First-principles data

r²SCAN+rVV10 predicts that K$_{4}$GeSe$_{4}$ (Pnma) has a static ε$_{r}$ of 8.2. r²SCAN0 gives Y$_{3}$InO$_{6}$ (R$\bar{3}$) a static ε$_{r}$ of 10.8. r²SCAN, with HSE06's ε∞ predicts that GdInO$_{3}$ (Pnma) has a static ε$_{r}$ of 26.5. r2SCAN predicts that ZrGe$_{2}$O$_{6}$ (Pbcn) has a static ε$_{r}$ of 16.4. HSE06 predicts that Zr$_{3}$SiO$_{8}$ (I$\bar{4}$2m) has a static ε$_{r}$ of 20.9. r²SCANh predicts that Ti$_{3}$GeO$_{8}$ (C222) has a static ε$_{r}$ of 25.9. r²SCAN+U, with HSE06's ε∞ predicts that CaHoV$_{2}$O$_{6}$ (Pc) has a static ε$_{r}$ of 26.2. r²SCAN+rVV10 gives Cu3TaTe3S (R3m) a static ε$_{r}$ of 8.5. HSE06+D3 predicts that chalcopyrite In$_{0.5}$Ga$_{0.5}$P (I$\bar{4}$2d) has a static ε$_{r}$ of 11.2. r2SCAN gives chalcopyrite ZnSiAs$_{2}$ (I$\bar{4}$2d) a static ε$_{r}$ of 12.6. r2SCAN predicts that AuAlSiO$_{4}$ (R3c) has a static ε$_{r}$ of 5.0. r²SCANh gives AgCdAlTe3 (C222) a static ε$_{r}$ of 9.5. HSE06 predicts that β-La$_{2}$WO$_{6}$ (P2$_{1}$2$_{1}$2$_{1}$) has a static ε$_{r}$ of 34.8. HSE06 predicts that Na2Ca3I8 (R-3m) has a static ε$_{r}$ of 6.6. r²SCAN+rVV10 predicts that InSbTe$_{3}$ (R3m) has a static ε$_{r}$ of 71.5. r²SCAN+U, with HSE06's ε∞ predicts that CuV2O6 (P-1) has a static ε$_{r}$ of 11.2. r2SCAN gives Mg3Hg2Se5 (C2) a static ε$_{r}$ of 11.3. r²SCANh predicts that Y$_{2}$O$_{2}$(O$_{2}$) (P$\bar{3}$m1) has a static ε$_{r}$ of 10.6. r²SCANh gives Be2Si2AsP3 (C2) a static ε$_{r}$ of 9.6. r2SCAN predicts that Zn$_{3}$BeS$_{4}$ (I$\bar{4}$2m) has a static ε$_{r}$ of 8.3. r2SCAN gives MgBeSn$_{2}$P$_{4}$ (I$\bar{4}$) a static ε$_{r}$ of 11.5. HSEsol predicts that Zn$_{3}$PBr$_{2}$Cl (Pm) has a static ε$_{r}$ of 7.6. r2SCAN gives PtS (P4$_{2}$/mmc) a static ε$_{r}$ of 13.7. r²SCANh gives ordered Hg$_{0.5}$Cd$_{0.5}$O (C2/m) a static ε$_{r}$ of 8.4. r²SCANh gives MgBe$_{2}$N$_{2}$ (P$\bar{3}$m1) a static ε$_{r}$ of 11.3. HSE06 gives Bi$_{2}$MoO$_{6}$ (Aea2) a static ε$_{r}$ of 36.3. r2SCAN gives BiMg$_{2}$O$_{2}$(PO$_{4}$) (Pnma) a static ε$_{r}$ of 11.6. HSE06 predicts that rhombohedral Al$_{4}$C$_{3}$ (R$\bar{3}$m) has a static ε$_{r}$ of 15.8. r²SCAN+rVV10 predicts that ZnO (F$\bar{4}$3m) has a static ε$_{r}$ of 9.1. Experimentally, ZnO (P63mc) has a static permittivity of 8.84. r²SCAN+rVV10 gives wurtzite ZnTe (P63mc) a static ε$_{r}$ of 10.0. Experiment gives ZnTe (zincblende, F-43m) a static permittivity of 10.4. r²SCAN0 gives PdB$_{2}$O$_{4}$ (I$\bar{4}$2d) a static ε$_{r}$ of 5.6. r2SCAN predicts that (CH8N5)(C4N5) (P21) has a static ε$_{r}$ of 4.2.